Computed values

compound, space group, theory, density of states within about 0.2 eV of the Fermi level [states/eV per atom]
Pd3V4Ti2, Fmm2, vdW-DF2, 1.554